First-principles data

An H atom (neighbours Ga at 1.60 Å (which has 3 O), In at 1.92 Å (5 O); nearest O at 2.41 and 2.51 Å) at an O vacancy holding two H (charge +2; as one H on metal and a hydroxyl; the missing O was bonded to 2 In, 1 Ga and 1 Zn; nearest metals Ga at 1.8 Å, In at 2.2 Å, Zn at 2.5 Å, In at 2.5 Å and In at 3.6 Å) in amorphous indium gallium zinc oxide with an atomic ratio of In:Ga:Zn = 2:3:1 was studied in LAK on r2SCAN geometries (remark: such values missed their lab check, which had only other elements; a learned potential made the glass), where its quadrupole coupling C_Q of ²H equals 0.106 MHz and its field-gradient asymmetry η equals 0.08.

Within PBE0-D3(BJ)//ωB97X-D3(BJ), gaseous SiCl3(dmae) (name: trichloro(2-dimethylaminoethoxy)silane) (remark: not checked against measurements) is found to have a vertical ionization energy of 8.51 eV, an adiabatic ionization energy of 7.57 eV, an adiabatic electron affinity of 0.39 eV and an anion vertical detachment energy of 2.32 eV.

The reaction HF(g) → F(surface) + 1/2 H2(g) on initially bare diamond(100), with symmetric dimers (2×1), after adsorbing 7.9 F per nm² (1.01 nm² cell) was studied in HSE06//r2SCAN+rVV10 (remark: r2SCAN+rVV10 missed its lab check on metals; r2SCAN+rVV10's magnetism here may be an artefact), where its mean reaction energy (from zero up to this coverage) equals -1.01 eV.

Within scalar-relativistic LDA, the argon–hafnium neutral-atom pair in isolation (lowest-energy state found, separate α and β spatial orbitals) (remark: unlike r2SCAN's) is found to have a net number of unpaired spins (0.4 Å apart) of 0.00, a net number of unpaired spins (1 Å apart) of 0.00, a net number of unpaired spins (1.1 Å apart) of 2, a net number of unpaired spins (1.2 Å apart) of 2, a net number of unpaired spins (1.3 Å apart) of 2 and a net number of unpaired spins (1.4 Å apart) of 2.

An O atom (neighbours Ga at 1.83 Å (which has 4 O), In at 2.12 Å (5 O), In at 2.14 Å (6 O); 3.62 Å from the defect) at an O vacancy (charge 0; the missing O was bonded to 2 In and 1 Ga; nearest metals Ga at 1.6 Å, In at 2.0 Å, In at 2.6 Å, In at 2.9 Å and In at 3.7 Å) in amorphous In-Ga oxide (In:Ga = 3:1) was studied in DFT-r2SCAN (remark: such values missed their lab check; a learned potential made the glass), where its quadrupole coupling C_Q of ¹⁷O equals 5.57 MHz and its field-gradient asymmetry η equals 0.31.

one extra H2O molecule (intact or dissociated into two OH groups) in amorphous In-Ga-Zn-O (In:Ga:Zn = 5:1:3) (Fermi level at the conduction band minimum, against water vapour) was studied in DD-PBE0 (remark: a learned potential made the glass; not checked against measurements, and a related check on crystals missed; without dispersion), where its standard deviation over sites beside voids of the formation energy (charge 0, as two hydroxyls) equals 0.34 eV and its standard deviation over sites beside voids of the formation energy (charge 0, as a whole molecule) equals 0.29 eV.

Ge_In-H complex near the a-HfO2/a-In3GaZn2O8 interface (within non-crystalline In3GaZn2O8, 3.3 Å from interface no. 1) was studied in DFT-r2SCAN (remark: one site in one model; its depth differs with its charge; not checked against measurements), where its binding energy (positive if bound) relative to a free H atom (Fermi level at the VBM of amorphous In3GaZn2O8) equals 3.94 eV, its binding energy (positive if bound) relative to a free H atom (Fermi level at mid-gap of amorphous In3GaZn2O8) equals 3.35 eV and its binding energy (positive if bound) relative to a free H atom (Fermi level at the CBM of amorphous In3GaZn2O8) equals 2.76 eV.

CH2CHC* → CHCHC* + H* on Ru(10-11) was studied in optB88-vdW//rev-vdW-DF2 (remark: the same calculation in rev-vdW-DF2 missed its lab check), where its activation barrier from the adsorbed reactant equals 0.37 eV.

the gas-phase reaction PCl2(SMe) → PCl2 + SMe was studied in PBE0-D3(BJ), where its P-S distance to the leaving ligand in the reactant equals 2.079 Å, its total Wiberg-Mayer bond order to the leaving ligand equals 1.07, its relaxed force constant of the bond that breaks equals 226 N/m, its Bader charge on the leaving ligand in the reactant equals -0.26 e and its electronic dissociation energy to unrelaxed fragments equals 270 kJ/mol.

perovskite-structured SrTiO3 ((110) film clamped to the lattice of SrNbO3, space group Cc, pseudocubic axes a ≤ b, single domain at 0 K and fixed strain) was studied in DFT (LDA) (remark: the same calculation in r2SCAN+rVV10 missed its lab check; the cell is polar, so this may be a frozen ferroelectric's response; its symmetry isn't settled; omits the quantum motion that keeps real SrTiO3 non-polar), where its mean static permittivity equals 105, its static permittivity normal to the film equals 96.6, its static permittivity along a equals 121, its static permittivity along b equals 121 and its static permittivity along c equals 70.8.

Within r2SCAN+rVV10 on rescaled rev-vdW-DF2 geometries, Al/Sc-terminated Al3Sc(111) with C in a subsurface interstitial position (1.1 C atoms/nm², lowest-energy site 2.15–4.3 Å below the surface) (remark: the same calculation in rev-vdW-DF2 missed its lab check on pure metals; run without spin, though it may be magnetic) is found to have an absorption energy (C taken from gaseous CH4 minus 2 H2, negative if exothermic) of 1.85 eV and an energy relative to C on the surface of -0.09 eV.

Within DFT-r2SCAN, a Zn atom (with a share of the trapped electrons; neighbours O at 1.92, 2.09 and 2.11 Å; nearest metal Ga at 2.44 Å; 1.77 Å from the defect) at an O vacancy (charge 0; the missing O was bonded to 1 Ga and 2 Zn; nearest metals Ga at 1.4 Å, Zn at 1.8 Å, Zn at 1.9 Å, Ga at 2.9 Å and Ga at 3.0 Å) in amorphous InGaZnO4 cooled from the melt at 3 K/ps (remark: a learned potential made the glass) is found to have a gain of s electrons in the atom's sphere (relative to the same atom without the defect) of 0.06.

Tetrakis(dimethylamido)zirconium adsorbed on a full inhibitor layer of aniline (bound by aniline → C6H6N* + ½ H2; 4.5 per nm²), less one molecule per cell, on pristine TiN(100) (surface cell area 1.78 nm²) was studied in r2SCAN+rVV10, where its shortest distance from the molecule's H to an inhibitor's H equals 2.19 Å, its height of the precursor's Zr above the undisturbed layer's top heavy atom equals 2.4 Å and its net Bader charge of the adsorbed molecule equals 0.01 e.

Within ωB97M-V/SMD//B3LYP-D4, the first intermediate in the aqueous oxidation of the Si-Si bond of Si(SiH3)2F-SiH3 (a cluster model of silicon) by HO2⁻ (3 further explicit waters, etchant at 1 mol/L, multistep oxidation; at this point: adduct) is found to have a Si-Si Wiberg bond order (bond to the leaving group) of 0.96, an intrinsic atomic orbital charge on the central Si of 0.56 e, an intrinsic atomic orbital charge on the leaving Si of 0.38 e and a Si-O Wiberg bond order (new bond) of 0.27.

A C atom (in C2H5; bonded to 2 H and C, and to 3 Mo of the surface) of reacted AlEt3 (split into C4H10Al (on Mo) and C2H5 (on Mo)) on pristine molybdenum (110) substrate (adsorbed at a surface density of 0.89 × 10¹⁴ per cm²) was studied in RPBE ΔSCF on r2SCAN+rVV10 geometries (remark: not checked against measurements; other products may be lower), where its core-level C 1s binding-energy shift (relative to C bonded to 2 H, C and Al in gaseous AlEt3, after adding the adsorbate-free surface's work function) equals -0.12 eV.

Within rev-vdW-DF2, CCHCHCHC adsorbed on Pt(111) is found to have a shortest bond from adsorbate C to surface Pt of 1.99 Å, a longest C-C bond length within the adsorbate of 1.41 Å and a C-H bond length within the adsorbate of 1.09 Å.